Calculated properties

r²SCAN with the gap of HSE06, with independent particles predicts that YScO3 (Ibca) has an extinction coefficient k of the film at 365 nm of 0.00 and a thin-film refractive index (n) at λ = 365 nm of 2.04.
r²SCAN+U gives h-DyMnO3 a crystal density of 7.10 g cm⁻³ and an energy relative to competing phases of -34 meV/atom.
r²SCAN+rVV10 gives InGa2N3 (Cmc21) a modulus of rigidity of 90 GPa and a Young's modulus of 231 GPa.
r2SCAN predicts that Rh5Si3 (Pbam) has a crystal density of 9.41 g cm⁻³, an energy relative to competing phases of 42 meV/atom, a crystal binding energy relative to isolated atoms of 5.93 eV per atom and a DOS at the Fermi level of 0.51 per eV per atom. Experiment gives it a density of 9.562 g/cm³ (X-ray).
Ziman's formula (on r²SCAN's electron-phonon coupling, with PBEsol's spin-orbit correction) predicts that CaZnBi2 (I4/mmm) has a temperature coefficient of the phonon-limited resistivity at room temperature (r2SCAN, with any spin-orbit correction) of 0.340 % per K.
PBEsol gives Mg2HfRh2Ag (P4/mmm) a modulus of rigidity of 49 GPa and a Young's modulus of 129 GPa.
r2SCAN predicts that ordered Ga0.25Al0.75Sb (I-42m) has an ε_∞ (r2SCAN) of 11.15.
r2SCAN predicts that Fe7Ga5Al19 (Pm) has an E_f of -0.17 eV per atom.
r2SCAN gives GaSiPN4 (R-3) a modulus of rigidity of 112 GPa and a Young's modulus of 290 GPa.
r²SCAN+rVV10 predicts that In2SbSe2 (C2/m) has a crystal density of 5.99 g cm⁻³ and a crystal binding energy relative to isolated atoms of 3.22 eV per atom.
r²SCAN+rVV10 gives CaSi2Se2 (P-3m1) an atomic volume of 24.4 Å^3/atom.
HSE06, with r²SCAN's spin-orbit correction and a shift set by hand predicts that MgSn2O5 (Cmc21) (wavelength: 266, thickness: 1000, diameter: 30, bias: 2, gap: HSE06, bands: semilocal, shift: 0.6) (remark: with an input set by hand) has a calculated photodiode E_g of 4.29 eV.
r²SCAN+U predicts that NiPtO4 (I41md) has a magnetization M of 0.38 μB/atom.
G0W0@PBEsol gives D03-ordered Fe3Co a τ_e at 2 eV (G₀W₀, PBEsol starting point) of 4.2 fs, an electron inelastic mean free path at 2 eV (G0W0 on top of PBEsol) of 1.1 nm, an electron inelastic mean free path at 5 eV (G0W0 on top of PBEsol) of 1.1 nm, a hole lifetime at 2 eV (G0W0 on PBEsol) of 4.3 fs, a hot-hole inelastic scattering length at 2 eV by G0W0 starting from PBEsol of 0.9 nm and a majority-to-minority electron IMFP ratio λ↑/λ↓ at 2 eV from G₀W₀ with a PBEsol starting point of 22.8.
r2SCAN predicts that Ti2ON (R-3m) has an E_f of -2.33 eV per atom.
r2SCAN predicts that IrAl4 (C2/m) has a crystal density of 6.07 g cm⁻³, an energy relative to competing phases of 65 meV/atom, a crystal binding energy relative to isolated atoms of 4.83 eV per atom and a DOS at the Fermi level of 0.21 per eV per atom.